Calculated properties

TaPd3 (space group P21/m), (001) facet, slab thickness = 9.0 Å by HISS (remark: doubtful: it includes the strain energy of another functional's geometry) => surface energy 2.0 J m-2
Ti3Pt2NiGe3 (space group Imm2) by MACE-MPA-0 (machine-learned potential) => enthalpy of formation -0.8 eV per atom
Mg2Rh5NiB2 (space group P4/mbm), neutral Mg monovacancy, 40-atom simulation cell by hybrid DFT (HSE06) (remark: doubtful) => net spin magnetic moment per cell 5.823 Bohr magnetons, max. atomic spin moment m_s 1.321 Bohr magnetons
Ti6CO2 (space group Pnnm), (001) surface, 17.8 Å film by DFT (r2SCAN) => E_vac − E_F 3.1 eV
V3Te4Se2 (space group Cm) by rMS-RPBEl (remark: doubtful: it includes the strain energy of another functional's geometry) => ΔE_mix vs. C2/m VTe2 and C2/m VSe2 3.650 meV atom⁻¹
Pt7Cu (space group Fm-3m), In substituting for Cu, 1 in 4 by hybrid DFT (HSE06) (remark: doubtful) => substitution energy E_sub -1.4 eV
MgZn7O8 (space group I-42m) by DFT (PBEsol) => calculated largest energy gap near the Fermi level 0.903 eV, calculated electronic gap between occupied and empty levels 0.903 eV
Ni7Ge (space group Fm-3m), Al dopant on a Ge site, 1 out of 4 by SOGGA11 => DOS within ~0.4 eV of E_F 1.491 states/eV per atom, spin polarization near E_F -39.39 %, net spin magnetic moment per cell 11.38 Bohr magnetons, max. atomic spin moment m_s 0.602 Bohr magnetons
Yb4Rh7Sb6 (space group Im-3m), Pb substituting for Sb, 1 in 24 by BEEF-vdW => substitution energy E_sub 1.0 eV
PtAu8Ag6 (space group R-3), (10-11) facet, slab thickness = 11.7 Å by hybrid DFT (HSE06) => E_vac − E_F 4.4 eV
GaBAsSb (space group Pmm2), neutral As vacancy, 32-atom cell by DFT (PBEsol) (remark: doubtful: a label or description may not fit the structure that was computed) => DOS within ~0.4 eV of E_F 0.126 states/eV per atom
α-cristobalite silica (space group P41212), (001) facet, slab thickness = 7.0 Å by r²SCAN+rVV10 (remark: doubtful: it includes the strain energy of another functional's geometry) => surface energy 2.2 J m-2; vs experimental value: SiO2 (phase not stated): mean surface energy = 0.287 J/m²
GaAlS3, neutral S monovacancy (next to 3 Al and 1 Ga) in a sheet, 20-atom simulation cell by r²SCAN+D3(BJ) => calculated largest energy gap near the Fermi level 2.612 eV, calculated electronic gap between occupied and empty levels 2.612 eV
K2Mg2Si2O7 (space group P-31m), (10-10) facet, slab thickness = 13.2 Å by hybrid DFT (HSE06) => surface energy 0.7 J m-2
Sc7AlN8 (space group P2/m), O dopant on a N site (site 3 of 4), 1 out of 16 by hybrid DFT (HSE06) => calculated largest energy gap near the Fermi level 1.097 eV, calculated electronic gap between occupied and empty levels 0.000 eV
InBi (space group P63mc), (11-20) surface, 4.7 Å film by DFT (r2SCAN) => surface energy 0.3 J m-2
Nb2Au (space group P4/nmm), (100) facet, slab thickness = 6.7 Å by HISS+SOC (remark: doubtful: it includes the strain energy of another functional's geometry) => surface energy 2.5 J m-2
PtN2 (space group Pa-3), Sn substituting for Pt, 1 in 8 by DD-r²SCANH => calculated largest energy gap near the Fermi level 1.636 eV, calculated electronic gap between occupied and empty levels 1.636 eV
TaVO5 (space group P4/n) by r²SCANh => calculated largest energy gap near the Fermi level 3.072 eV, calculated electronic gap between occupied and empty levels 3.072 eV
Fr2CuF6 (space group Fm-3m), Zn substituting for Cu, 1 in 4 by DFT (PBEsol) => DOS within ~0.4 eV of E_F 0.363 states/eV per atom, spin polarization near E_F 78.51 %, net spin magnetic moment per cell 1 Bohr magnetons, max. atomic spin moment m_s 0.442 Bohr magnetons
BaAgSn (space group P4/nmm), (100) facet, slab thickness = 9.7 Å by PBEsol+SOC => surface energy 0.6 J m-2
SnPt2S4Se2 (space group P3m1), neutral S monovacancy (site 2 of 4), 36-atom cell, μ_i = μ_i(pure element) by vdW-DF-cx (remark: doubtful: it relaxed to a cell whose proportions differ from the given one's by over 8%) => defect formation enthalpy ΔH_f 2.6 eV
HfTe (space group P4/nmm) by DFT (LDA) => calculated E_gap 0.0 eV
Sc5HfZn6 (space group Cmmm), (010) facet, slab thickness = 20.9 Å by WC => E_vac − E_F 3.0 eV